Calculated properties

When the band of the rock of GeH3 bonded to Si (mixed with the motion of the slab's own bonds; 2 modes per cell) at the reacting site before the step GeH3* → GeH* + H2(g) (at two bonded surface atoms (Si-GeH3 and Si-H)) on Si(110) slab with H atoms on the remaining surface sites (1.3 nm² per periodic cell) is calculated with r²SCAN+rVV10, the harmonic wave number of the lowest-energy mode in the band is 476 cm-1 and the upper end of the band's harmonic frequency range is 483 cm-1.